Calculations on interstitial N in 3C-SiC [F-43m] (3C polytype, charge 0, spin 1/2, about C2v symmetry, nucleus: Si with 4 C at 1.79 to 1.90 Å, 1.79 Å from the atom with the most spin, mean of 2 alike) with HSE (remark: the isotropic part lacks core polarization) yield an isotropic HFCC of ²⁹Si of 37.3 MHz and a silicon-29 dipolar hyperfine coupling constant (A∥ − A_iso)/2 of 1.05 MHz.
With DD-PBE0 on HSE06 geometries, we obtain for the O-P pair (O_N–P_Si) in beta-silicon nitride (charge +1, spin 1/2, on the N site with 3 Si at a mean 1.73 Å, about Cs symmetry, nucleus: Si with 4 N at 1.70 to 1.78 Å, 2.89 Å from the atom with the most spin, mean of 2 alike) (remark: this charge is never the stable one; the isotropic part lacks core polarization) an isotropic HFCC of ²⁹Si of 3.40 MHz and a silicon-29 dipolar hyperfine coupling constant (A∥ − A_iso)/2 of -0.47 MHz.
Calculations on Pd on Si's site next to interstitial H in diamond cubic Si [Fd-3m] (charge 0, spin 1/2, about C1 symmetry, nucleus: Si with 4 Si at 2.35 to 2.37 Å, 5.89 Å from the atom with the most spin) with HSE (remark: the isotropic part lacks core polarization) yield an isotropic HFCC of ²⁹Si of -20.1 MHz and a silicon-29 dipolar hyperfine coupling constant (A∥ − A_iso)/2 of -3.59 MHz.
Calculations on the Hf-H pair (Hf_Si–H_i) in α-quartz silicon dioxide (charge 0, spin 1/2, about C1 symmetry, nucleus: Si with 4 O at 1.60 to 1.62 Å, 3.7 Å from the atom with the most spin) with PBEsol on HSE06 geometries (remark: this charge is never the stable one; the isotropic part lacks core polarization) yield an isotropic HFCC of ²⁹Si of -7.78 MHz and a silicon-29 dipolar hyperfine coupling constant (A∥ − A_iso)/2 of -0.93 MHz.